compound; space group; observed; theory; result
B2 HfCo; Pm-3m; -; r2SCAN; bulk modulus B0 152 GPa
Ag(BF4)F; C2/c; -; r2SCAN; "maximum spin moment within an atomic sphere 0.45 μB; splitting between spin-up and spin-down bands averaged over the top 1 eV of filled states 0.010 eV; average spin splitting in the lowest 1 eV of unoccupied states 0.014 eV; E(best non-AM order) − E(best AM order) -0.1 meV per magnetic atom"
Fr₂CrVS₄; Fddd, #70; -; r²SCAN+rVV10; "energy above the hull (EAH) 67 meV/atom; ρ_calc 4.56 g/cm³; SOC-corrected formation energy -1.222 eV atom⁻¹"
UOBr₃; C2/m, #12; UOBr3 (phase not stated): formation enthalpy -236 kcal/mol (298 K); r²SCAN+rVV10; formation energy per atom -2.0 eV atom⁻¹
BNH3F3; Pbca; -; r²SCAN+rVV10 shifted to the HSE06 gap; "long-wavelength limit of the optical refractive index n∞ 1.39; optical dielectric constant 1.93; refractive index at 589 nm 1.39; long-wavelength refractive-index anisotropy 0.004; Δn(589 nm) 0.004; Abbe number 130"
PrSeF; P4/nmm; -; r2SCAN; "EFG Vzz (Se) -4.52 ×10²¹ V/m²; Se quadrupolar asymmetry parameter ηQ 0.00; EFG Vzz (F) 0.40 ×10²¹ V/m²; F quadrupolar asymmetry parameter ηQ 0.00"
La₈As₃PS₄; R-3m, #166; -; r²SCAN+rVV10; "stiffness matrix element C11 139 GPa; stiffness matrix element C12 42.9 GPa; stiffness matrix element C13 58.9 GPa; stiffness matrix element C33 115 GPa; stiffness matrix element C44 64.2 GPa; stiffness matrix element C14 -23.5 GPa"
KHf2(AsO4)3; R-3c; -; r2SCAN; atomic volume 16 Å^3/atom
CsRb₂PaO₄; C2/m, #12; -; r2SCAN; bulk modulus B0 36 GPa
SrMnAl₃; Pm-3m, #221; -; r2SCAN; "G-modulus 41.4 GPa; E 99.2 GPa; Poisson's ratio σ 0.20; ρ_calc 3.52 g/cm³; bulk modulus B 54.7 GPa; elastic anisotropy index Aᵁ 3.0"
Y₆Ir₂In; Immm, #71; -; r2SCAN; "mean Bader basin volume V_Bader of Y 20.8 Å³; mean Bader basin volume V_Bader of Ir 34.0 Å³; mean Bader basin volume V_Bader of In 44.3 Å³"
W₂O₂(PO₄)(P₂O₇); P-1, #2; -; r²SCAN+U; "energy above the hull (EAH) 6 meV/atom; ρ_calc 4.28 g/cm³"
Y6TeS12; R-3; -; r2SCAN; "intensity reflection coefficient at 450 nm 25 %; intensity reflection coefficient at 550 nm 19 %; intensity reflection coefficient at 633 nm 18 %; intensity reflection coefficient at 650 nm 19 %"
NbCrFe; Amm2, #38; -; r2SCAN; atomic volume 14 Å^3/atom
GaAl₂Ge; R3m, #160; -; r2SCAN; atomic volume 19 Å^3/atom
HfNi2Si2; I4/mmm; -; r2SCAN; "DOS at the Fermi level (SOC included) 0.47 per eV per atom; cohesive energy Ec including the spin-orbit interaction 5.66 eV atom⁻¹"